Computed values

r2SCAN gives Y3SnN2 (P63/mmc) a volume per atom of 19 A^3/atom.
r2SCAN+rVV10 gives monoclinic Ba<sub>6</sub>RhI<sub>3</sub>Br<sub>2</sub> (C2/m) a volume per atom of 40 A^3/atom.
r2SCAN+rVV10 gives MgZnTe2 (I-42d) a volume per atom of 31 A^3/atom.
r2SCAN gives Ag6Au2Al (C2/m) a volume per atom of 17 A^3/atom.
r2SCAN+rVV10 predicts that monoclinic CaSnI<sub>4</sub> (P2/m) has a volume per atom of 41 A^3/atom.
r2SCAN gives monoclinic BaPbCr<sub>2</sub>O<sub>8</sub> (C2/m) a volume per atom of 17 A^3/atom.
r2SCAN predicts that tetragonal MoSi (P4/nmm) has a volume per atom of 14 A^3/atom.
r2SCAN+U+rVV10 predicts that rhombohedral Tl<sub>2</sub>AgMoCl<sub>6</sub> (R-3m) has a volume per atom of 27 A^3/atom.
r2SCAN predicts that tetragonal MnCoGa (I4mm) has a volume per atom of 13 A^3/atom.
r2SCAN gives orthorhombic Ca<sub>2</sub>Ir<sub>2</sub>Sn (Immm) a volume per atom of 22 A^3/atom.
r2SCAN+rVV10 predicts that orthorhombic K<sub>2</sub>CuSb (Cmcm) has a volume per atom of 32 A^3/atom.
r2SCAN predicts that hexagonal NaV(NH<sub>3</sub>)O<sub>3</sub> (P6<sub>3</sub>) has a volume per atom of 11 A^3/atom.
r2SCAN predicts that YMg6Ag6 (Immm) has a volume per atom of 20 A^3/atom.
r2SCAN gives orthorhombic YMgZr (Pmmn) a volume per atom of 26 A^3/atom.
r2SCAN+rVV10 gives LiPuCl5 (C2/c) a volume per atom of 29 A^3/atom.
r2SCAN gives monoclinic La<sub>2</sub>IrSn<sub>3</sub> (Cm) a volume per atom of 27 A^3/atom.